- MnPd (P4/mmm): PBEsol density of states within about 0.4 eV of the Fermi energy 0.544 states/eV per atom, maximum spin magnetic moment on a single atom 3.637 μ_B, magnetocrystalline anisotropy energy (positive for an easy axis) -0.156 meV per atom, Ku -1.795 MJ/m³, orbital magnetic moment of the most magnetic element 0.011 μ_B [measured: MnPd (CuAuI type, P4/mmm): ordered moment 4.4 μB (for Mn, 298 K, neutron diffraction)]
- Ta2Cr2AlC3 (P6_3/mmc, hexagonal), +0.5% (0001) biaxial strain: r²SCAN density of states within about 0.4 eV of the Fermi energy 0.237 states/eV per atom, spin polarization ratio near the Fermi energy -2.31 %, maximum spin magnetic moment on a single atom 1.722 μ_B
- Cu3Mo13 (Amm2): HISS density of states within about 0.4 eV of the Fermi energy 0.540 states/eV per atom
- VSn3S8 (P3m1, trigonal): rev-vdW-DF2 density of states within about 0.4 eV of the Fermi energy 0.262 states/eV per atom, spin polarization ratio near the Fermi energy 76.43 %, maximum spin magnetic moment on a single atom 1.186 μ_B
- W6Ni7 (R-3m, rhombohedral), biaxially strained by +1.5% in the (0001) plane, cell otherwise fixed: r²SCAN-L density of states within about 0.4 eV of the Fermi energy 1.117 states/eV per atom
- Pd5AuAgIn5 (Cm): PBEsol density of states within about 0.4 eV of the Fermi energy 0.382 states/eV per atom
- TiN (P6_3/mmc, hexagonal): SCAN+rVV10 density of states within about 0.4 eV of the Fermi energy 0.423 states/eV per atom, ΔE relative to the WC-type structure -105.7 meV per atom
- Sc2TiN3 (I4/mmm, tetragonal): HSE12s density of states within about 0.4 eV of the Fermi energy 0.191 states/eV per atom
- Y3ScPt4Ag4 (Cm, monoclinic), uniaxial [100] strain of +1.2%: HSE06 density of states within about 0.4 eV of the Fermi energy 0.399 states/eV per atom, strain-induced change in total energy 0.638 meV per atom, uniaxial stress (tension positive) 0.880 GPa
- Cd8S3Se4Te (P4/mmm, tetragonal): PBEsol density of states within about 0.4 eV of the Fermi energy 0.237 states/eV per atom
- RuInS4 (P2_1/c, monoclinic): r²SCAN density of states within about 0.4 eV of the Fermi energy 0.431 states/eV per atom
- VSi2C3 (P3m1, trigonal), at 6 gigapascals: PBEsol density of states within about 0.4 eV of the Fermi energy 0.244 states/eV per atom